{"compound": "Sb2 Se2 Te1", "space_group": "R3m, #160", "system": "uniaxial [0001] strain of -2%", "method": "DFT-LDA", "calculated E_gap [eV]": 0.31}
{"compound": "Cs2 Na1 Ta1 Te4", "space_group": "I4̄2m, #121", "method": "r2SCAN meta-GGA", "calculated E_gap [eV]": 1.67}